With r²SCAN, we obtain for In₆PAs₂Sb₃ (P1) a ΔH_f of -0.28 eV atom⁻¹.

With PBEsol, we obtain for V₂Ti₃Si₄ (P2₁/c) (+1.5% biaxial strain in the (001) plane) a density of states within about 0.4 eV of the Fermi energy of 0.559 states/eV per atom, an E_strain of 7.063 meV per atom and an average in-plane stress (σ_xx + σ_yy)/2 (tensile > 0) of 5.198 GPa.

Calculations on NaMg₃CdP₃ (Pmm2) with PET-OMat-S (machine-learned potential) yield a ΔH_f of -0.45 eV atom⁻¹.

Calculations on Pb₃SnCd₂S₆ (P3̄m1) with r²SCAN yield a ΔH_f of -0.63 eV atom⁻¹.

With HSE06, we obtain for Cu₂CdGeS₂Te₂ (Fmm2) a calculated E_g of 0.86 eV.

With r²SCAN, we obtain for ScHfTi₅Nb (Amm2) a ΔH_f of 0.07 eV atom⁻¹.

With r²SCAN, we obtain for MgZnAl₄Se₈ (R3m) a cell volume per atom of 21.9 A^3/atom.

Calculations on AgSbF₄ (P4/mmm) with HSE06+BSE yield a median energy of optical transitions of 6.762 eV.

Calculations on Cd₂Zn₃S₃Te₂ (R3m) with PBEsol yield a hole eff. mass (directional harmonic avg.) of 0.210 m0.

With LDA, we obtain for K2HgSiSe4 (I-42m) (remark: doubtful) a m_e* of 0.45 m0.

With PBEsol, we obtain for Al₂Ga₂N₃As (P3m1) a cell volume per atom of 13.4 A^3/atom.

With v2-sregTM, we obtain for B2 SrS (at 1.5 GPa) a calculated E_g of 1.76 eV. Measurements on SrS (rock salt, Fm-3m) at ambient pressure find a band gap of 4.3 eV (indirect).

With MS2, we obtain for Pb₃ZnSeTe₃ (P3m1) a ΔH_f of -0.21 eV atom⁻¹.

With rev-vdW-DF2, we obtain for Ge4Sb2S7 (R-3m) (-1% uniaxial strain along [1-100]) a cell volume per atom of 21.5 A^3/atom.

Calculations on BaPbHfNbO₆ (P4/nmm) with r²SCAN yield a cell volume per atom of 13.9 A^3/atom.

With AM05, we obtain for TiNb (Pmm2) a density of states within about 0.2 eV of the Fermi energy of 1.767 states/eV per atom.

With rVV10, we obtain for C5H5Cl3Ti (P21/m) a calculated E_g of 2.38 eV.

With HSE06, we obtain for Ta₂NbWCo₈ (P4̄m2) (remark: doubtful: it includes the strain energy of another functional's geometry) a ΔH_f of 0.41 eV atom⁻¹.

Calculations on Ba₂AgCd₄Al₃ (P4̄m2) with PET-OMat-S (machine-learned potential) yield a cell volume per atom of 26.8 A^3/atom.

With PBEsol, we obtain for SrCuSeF (P4/nmm) (+0.75% biaxial strain in the (001) plane) a median energy of optical transitions of 5.080 eV, an E_strain of 0.528 meV per atom and an average in-plane stress (σ_xx + σ_yy)/2 (tensile > 0) of 0.762 GPa.

With GW (G₀W₀@r2SCAN), we obtain for NaLiSc2S4 (P3m1) (at 16 GPa) a calculated E_g (direct) of 3.689 eV.

With r²SCAN, we obtain for BaGa₂GeO₆ (R3̄) a cell volume per atom of 13.9 A^3/atom.

Calculations on Mo (Im-3m) (-2.25% biaxial strain in the (111) plane) with r²SCAN yield a length of lattice vector a of 3.134 Å, a mass per unit volume of 10.37 g cm⁻³, an average nearest-neighbor distance of 2.684 Å, a minimum first-shell distance around Mo of 2.684 Å, a maximum first-shell Mo–neighbour separation r_max of 2.800 Å and an out-of-plane strain normal to (111) of 2.546 %. Measurements on unstrained Mo (Im-3m) find a = 3.147 Å (powder, 298 K, X-ray diffraction) and a density of 10.22 g/cm³ (at STP).

Calculations on CaIn (Pm-3m) with SevenNet-0 (machine-learned potential) yield a cell volume per atom of 28.9 A^3/atom.